Within r2SCAN+rVV10, a randomly mixed alloy of Pb₀.₆₃₆Sn₀.₃₆₄S in No. 225 is found to have a ΔE_mix of 2.4 meV/atom, a ΔH_mix/[x(1 − x)] of 0.020 eV per shared site, a mass per unit volume of 6.67 g/cm³ and an excess volume relative to Vegard's law of 1.4 %.
A randomly mixed alloy of Fe₀.₅Al₀.₅BO₃ in No. 167 was studied in r2SCAN+U, where its ΔE_mix equals 9.5 meV/atom, its ΔH_mix/[x(1 − x)] equals 0.189 eV per shared site, its spin magnetisation per atom equals 0.00 Bohr magnetons per atom, its mass per unit volume equals 3.93 g/cm³ and its excess volume relative to Vegard's law equals 0.2 %.
Within r2SCAN+rVV10, a randomly mixed alloy of (Bi₀.₂₅Tb₀.₇₅)₂S₃ in No. 62 is found to have a ΔE_mix of 18.2 meV/atom, a ΔH_mix/[x(1 − x)] of 0.243 eV per shared site, a mass per unit volume of 6.57 g/cm³ and an excess volume relative to Vegard's law of -0.8 %.
Within r2SCAN+rVV10, a randomly mixed alloy of Sc₂Te₂.₆₈₈Se₀.₃₁₂ in No. 70 is found to have a ΔE_mix of 7.4 meV/atom, a ΔH_mix/[x(1 − x)] of 0.131 eV per shared site, a mass per unit volume of 5.23 g/cm³ and an excess volume relative to Vegard's law of 0.1 %.
A randomly mixed alloy of Ca₂Ge₀.₆₂₅Si₀.₃₇₅O₄ in No. 62 was studied in r2SCAN meta-GGA, where its ΔE_mix equals 1.6 meV/atom, its ΔH_mix/[x(1 − x)] equals 0.047 eV per shared site, its mass per unit volume equals 3.35 g/cm³ and its excess volume relative to Vegard's law equals 0.0 %.
A randomly mixed alloy of Hg₀.₈₆₇Ge₀.₁₃₃Te in No. 216 was studied in r2SCAN+rVV10 (remark: The cell didn't keep the structure that is given, since its atoms lie 0.42 Å (rms) from their sites and it was strained by 5%, so its values are those of a distorted form), where its ΔE_mix equals -1.7 meV/atom, its ΔH_mix/[x(1 − x)] equals -0.030 eV per shared site, its mass per unit volume equals 7.63 g/cm³ and its excess volume relative to Vegard's law equals -3.0 %.
A random alloy of CuIn0.367Sc0.633O2 in R-3m was studied in r2SCAN meta-GGA, where its ΔE_mix equals 14.1 meV/atom, its ΔH_mix/[x(1 − x)] equals 0.243 eV per shared site, its mass per unit volume equals 5.27 g/cm³ and its excess volume relative to Vegard's law equals 0.2 %.
A randomly mixed alloy of Mn₀.₅Sc₀.₅Pd in No. 123 was studied in r2SCAN meta-GGA, where its ΔE_mix equals 40.8 meV/atom, its ΔH_mix/[x(1 − x)] equals 0.326 eV per shared site, its mass per unit volume equals 7.92 g/cm³ and its excess volume relative to Vegard's law equals 0.6 %.
Within r2SCAN meta-GGA, a randomly mixed alloy of WMo (Mo fraction 0.75) in No. 229 is found to have a ΔE_mix of -0.6 meV/atom, a ΔH_mix/[x(1 − x)] of -0.003 eV per shared site, a mass per unit volume of 12.46 g/cm³ and an excess volume relative to Vegard's law of 0.0 %.
Within r2SCAN+U, a randomly mixed alloy of GdTi₀.₈₇₅Sc₀.₁₂₅O₃ in No. 62 is found to have a ΔE_mix of 1.6 meV/atom, a ΔH_mix/[x(1 − x)] of 0.074 eV per shared site, a spin magnetisation per atom of 1.22 Bohr magnetons per atom, a mass per unit volume of 7.03 g/cm³ and an excess volume relative to Vegard's law of 0.0 %.
Within r2SCAN meta-GGA, a random alloy of Sr0.1Ca0.9WO4 in I41/a is found to have a ΔE_mix of 2.2 meV/atom, a ΔH_mix/[x(1 − x)] of 0.150 eV per shared site, a mass per unit volume of 6.16 g/cm³ and an excess volume relative to Vegard's law of 0.0 %.
A randomly mixed alloy of HgCdTe (Hg fraction 0.371) in No. 216 was studied in r2SCAN+rVV10, where its ΔE_mix equals 3.6 meV/atom, its ΔH_mix/[x(1 − x)] equals 0.031 eV per shared site, its mass per unit volume equals 6.54 g/cm³ and its excess volume relative to Vegard's law equals -0.1 %.
Within r2SCAN meta-GGA, a randomly mixed alloy of Sr₀.₉₆₉Cr₀.₀₃₁O in No. 225 is found to have a ΔE_mix of 17.1 meV/atom, a ΔH_mix/[x(1 − x)] of 1.132 eV per shared site, a spin magnetisation per atom of 0.06 Bohr magnetons per atom, a mass per unit volume of 5.01 g/cm³ and an excess volume relative to Vegard's law of 0.5 %.
A randomly mixed alloy of ScNb₀.₃₅Ta₀.₆₅O₄ in No. 13 was studied in r2SCAN meta-GGA, where its ΔE_mix equals 0.0 meV/atom, its ΔH_mix/[x(1 − x)] equals -0.001 eV per shared site, its mass per unit volume equals 6.16 g/cm³ and its excess volume relative to Vegard's law equals 0.0 %.
A random alloy of La0.125Sc0.875VO4 in I41/amd was studied in r2SCAN meta-GGA, where its ΔE_mix equals 15.7 meV/atom, its ΔH_mix/[x(1 − x)] equals 0.861 eV per shared site, its mass per unit volume equals 3.91 g/cm³ and its excess volume relative to Vegard's law equals 0.2 %.
Within r2SCAN+U, a randomly mixed alloy of LaV₀.₇₅Y₀.₂₅O₃ in No. 62 is found to have a ΔE_mix of 33.1 meV/atom, a ΔH_mix/[x(1 − x)] of 0.883 eV per shared site, a mass per unit volume of 6.33 g/cm³ and an excess volume relative to Vegard's law of 0.8 %.